We ran ωB97M-V//PBE0-D3(BJ) on the gas-phase reaction Mg(OEt)2 + NH3 → Mg(NH2)(OEt) + EtOH (remark: not checked against measurements) and found that its reaction enthalpy change, ΔH_rxn (298 K) is 56.9 kJ/mol, its ΔG (298 K, 1 bar) is 48 kJ/mol, its ΔG (500 K, 1 bar) is 40 kJ/mol and its ΔG (700 K, 1 bar) is 31 kJ/mol.

When the gas-phase abstraction TaF5 + H → TaF4 + HF is calculated with r2SCAN-D4//ωB97X-D3(BJ) (remark: the same calculation in ωB97M-V missed its lab check on transition metals' reaction enthalpies; strong spin-orbit coupling is left out), the enthalpy change from reactants to products at 298 K is 30.0 kJ/mol.

When the gas-phase reaction Zr(OMe)3(OEt) → Zr(OH)(OMe)3 + C2H4 is calculated with ωB97M(2)//PBE0-D3(BJ) (remark: not checked against measurements), the reaction enthalpy change, ΔH_rxn (298 K) is 64.3 kJ/mol.

When the gas-phase reaction BiMe3 + H2O → BiMe2(OH) + CH4 is calculated with CCSD(T)//PBE0-D3(BJ) (remark: not checked against measurements), the reaction enthalpy change, ΔH_rxn (298 K) is -32.6 kJ/mol.

We ran PBE0-D3(BJ) on the gas-phase reaction SiMe3(NHSiMe3) + H2O → SiMe3(OH) + SiMe3(NH2) (remark: not checked against measurements) and found that its reaction enthalpy change, ΔH_rxn (298 K) is -25.5 kJ/mol and its ΔS_rxn at 298 K and 1 bar is 37 J/(mol K).

We ran PW6B95-D3(BJ)//ωB97X-D3(BJ) on the reaction of SiH3Cl with SiH4 to form Si2H6 and HCl in the gas phase (remark: not checked against measurements) and found that its enthalpy change from reactants to products at 298 K is 87.0 kJ/mol.

When the gas-phase reaction cyclo[C(CH(CH3)2)CH2CH2C(CH3)CHCH] → cyclo[C(C(CH2)(CH3))CH2CH2C(CH3)CHCH] + H2 is calculated with ωB97M(2)//PBE0-D3(BJ) (remark: not checked against measurements), the molar enthalpy of reaction at 298 K is 111.9 kJ/mol.

When the addition reaction MoO2F2 + BCl3 → MoO(BCl2O)ClF2 in the gas phase is calculated with PBE0-D3(BJ)//ωB97X-D3(BJ) (remark: not checked against measurements), the enthalpy change from reactants to products at 298 K is -76.0 kJ/mol.

We ran r2SCAN-D4//PBE0-D3(BJ) on the gas-phase reaction PH2(NH2) → PH + NH3 (remark: not checked against measurements) and found that its reaction enthalpy change, ΔH_rxn (298 K) is 185.1 kJ/mol.

We ran PW6B95-D3(BJ)//ωB97X-D3(BJ) on the gas-phase protolysis ScCl3 + HI → ScCl2I + HCl (remark: the same calculation in ωB97M-V missed its lab check on transition metals' reaction enthalpies) and found that its enthalpy change from reactants to products at 298 K is 10.2 kJ/mol.

When the gas-phase reaction Si(CH3)3(OCH3) + C6H5OH → Si(CH3)3(OC6H5) + CH3OH (second reactant: a molecular model of a phenolic hydroxyl; surface modeled: an oxidised carbon mask, or a resist) is calculated with PW6B95-D3(BJ)//ωB97X-D3(BJ) (remark: not checked against measurements), the enthalpy change from reactants to products at 298 K is 0.6 kJ/mol.

When gas-phase abstraction from TaCl5 by atomic hydrogen to form TaCl4 and HCl is calculated with CCSD(T)//ωB97X-D3(BJ) (remark: the same calculation in ωB97M-V missed its lab check on transition metals' reaction enthalpies; strong spin-orbit coupling is left out), the enthalpy change from reactants to products at 298 K is -78.6 kJ/mol.